Simulation summary

| Compound | Case | Functional | Remark | Result |
|---|---|---|---|---|
| water-induced Si–O bond scission in aqueous Si(OH)F₂-OSiH₃ (a molecular model of SiO₂) | no added explicit water, 1 mol L⁻¹ etchant, associative reaction path | ωB97M-V/SMD//B3LYP-D4 | this method missed its lab check; the change with temperature is unreliable | Gibbs free energy of activation ΔG‡ at 80 °C for the greatest climb from the reactants or any previously reached minimum 126.5 kJ mol⁻¹; log10 of the Eyring rate constant per bond (s⁻¹) in pure water at 80 °C -5.8; Gibbs free energy of activation ΔG‡ at 160 °C for the greatest climb from the reactants or any previously reached minimum 134.8 kJ mol⁻¹; log10 of the Eyring rate constant per bond (s⁻¹) in pure water at 160 °C -3.3 |
| gas-phase dissociative electron attachment e⁻ + Ti(OtBu)4 → Ti(OtBu)3⁻ + OtBu | - | r2SCAN-D4//ωB97X-D3(BJ) | not checked against measurements | minimum energy thermochemically required for the reaction at 0 K 4.21 eV |
| H-terminated Ge(110) (one H per surface Ge atom) | etch step F2(g) → 2 F (together on the site's own Ge), with the surface's Ge-Ge (the named bond) and Ge-F parted, and Ge-F formed (the first reaction of F2 near the Ge-Ge back bond of (*Ge)(*GeH)2GeF), simulation cell of 1.36 nm² | r2SCAN+rVV10 | - | ΔZPE for reactant adsorption -0.01 eV; zero-point vibrational energy (ZPVE) contribution to the reaction energy from isolated reactants to product 0.05 eV |
| WSe₂ multilayer of 6 layers stacked AbA CaC AbA BcB CaC AbA | stacking listed bottom to top, anions in uppercase | rev-vdW-DF2 | not checked against measurements; sensitive to the choice of valence shells | interlayer distance between the facing atomic planes of layers 1 and 2 from the bottom 3.184 angstrom; interlayer distance between the facing atomic planes of layers 2 and 3 from the bottom 3.184 angstrom; interlayer distance between the facing atomic planes of layers 3 and 4 from the bottom 3.185 angstrom; interlayer distance between the facing atomic planes of layers 4 and 5 from the bottom 3.184 angstrom; interlayer distance between the facing atomic planes of layers 5 and 6 from the bottom 3.184 angstrom |
| elementary step C₂H₂* → 2 CH* on a CoAl(110) slab exposing both Al and Co and precovered with 4.4 CO/nm² | in-plane cell area 0.91 nm² | optB88-vdW//rev-vdW-DF2 | the same calculation in rev-vdW-DF2 missed its lab check on clean surfaces' barriers; any barrier to entering the layer is left out | ETS − E(gas-phase reactant) -1.09 eV |
| non-crystalline In–Ga–Zn oxide with [In]:[Ga]:[Zn] = 3:2:1 | Ga atom (bonded to 4 O; 3.36 Å from the defect) at interstitial H (charge -1; as H on metal; nearest metals Ga at 1.7 Å, Zn at 1.7 Å, Ga at 2.4 Å, In at 2.9 Å and In at 2.9 Å) | HSE06 on r2SCAN geometries | such values missed their lab check; a learned potential made the glass; usually not the lowest form at this charge | C_Q (e²qQ/h) of ⁷¹Ga 16.6 MHz |
| Ge-Si bond oxidation of the SiGe model cluster Ge(OH)₃-SiH₃ by aqueous peroxyacetic acid/HF | 3 extra explicit H2O, preassociated etchant at 1 mol/L, multistep oxidation | r2SCAN-D4/SMD//B3LYP-D4 | this method missed its lab check | Gibbs free energy of association of the separated reactants into the reactant complex at 25 °C 16.3 kJ mol⁻¹; G_rel of the 1st TS (forming Ge–F bond, 25 °C, zero at separated reactants) 43.1 kJ mol⁻¹; free energy of intermediate 1 (adduct) at 25 °C with respect to the separated reactants 26.0 kJ mol⁻¹; Gibbs energy of the second transition state relative to the separated reactants (Si-F forms and Ge-F breaks, 25 °C) 57.2 kJ/mol; Gibbs energy of the second intermediate relative to the separated reactants, with the bond intact, 25 °C 37.7 kJ mol⁻¹; Gibbs energy of the third intermediate relative to the separated reactants (with the bond whole, 25 °C) 36.8 kJ/mol |
| cubic CeO2 | substitutional ruthenium on the cerium site | DD-RSH-CAM | - | ZPL position for electron capture by a center of charge +2 2.93 eV; E_rel (e⁻ capture at q = +2) 1.60 eV; mean energy of the phonons coupled to electron capture by a center of charge +2 69 meV; classical CC-diagram barrier to nonradiative electron trapping by a defect of charge +2 0.27 eV; PL peak position for radiative electron capture by the +2 charge state 1.32 eV; photoluminescence linewidth at 300 K for recombination of a conduction-band electron with the defect in charge state +2 0.84 eV |